4H-silicon carbide, P replacing Si complexed with the H interstitial, 4H polytype, charge +1, spin 1/2, on the hexagonal site of Si, about C3v symmetry, nucleus: C with 4 Si at 1.87 to 1.90 Å, 3.55 Å from the atom with the most spin, mean of 3 alike / hybrid DFT (HSE06) (remark: this charge is never the stable one) / principal ¹³C hyperfine coupling constant of smallest magnitude: 3.99 MHz / principal ¹³C hyperfine coupling constant of intermediate magnitude: 4.02 MHz / ¹³C hyperfine principal value Azz (largest in magnitude): 4.73 MHz / core-polarization contribution to the ¹³C isotropic hyperfine coupling constant: 0.20 MHz
cubic diamond (carbon), single vacancy complexed with the H interstitial, charge -1, spin 1, about C3v symmetry, nucleus: C with 4 C at 1.50 to 1.55 Å, 1.5 Å from the atom with the most spin, mean of 6 alike / hybrid DFT (HSE06) / principal ¹³C hyperfine coupling constant of smallest magnitude: -4.40 MHz / principal ¹³C hyperfine coupling constant of intermediate magnitude: -7.40 MHz / ¹³C hyperfine principal value Azz (largest in magnitude): -7.84 MHz / core-polarization contribution to the ¹³C isotropic hyperfine coupling constant: 0.60 MHz